Crystal & Symmetry & Case & Theory & Result \\
\hline
TiTaNbAl9 & Fmm2 & - & PBEsol & density of states within about 0.4 eV of the Fermi level 0.273 states/eV per atom \\
Ge₁₁Pb & P3m1, No. 156 & - & GFN1-xTB (tight binding) & density of states within about 0.4 eV of the Fermi level 0.125 states/eV per atom \\
HfN₂V & P4/mmm, No. 123 & nonmagnetic calculation & WC & density of states within about 0.4 eV of the Fermi level 0.719 states/eV per atom \\
Fe3Co2Pt & Imma & -0.5% biaxial strain in the (001) plane & PBE & density of states within about 0.4 eV of the Fermi level 0.912 states/eV per atom; spin polarisation near the Fermi level -62.30 %; largest spin moment on one atom 2.808 μB; energy relative to the unstrained cell 0.606 meV/atom; mean in-plane stress, positive in tension -1.458 GPa \\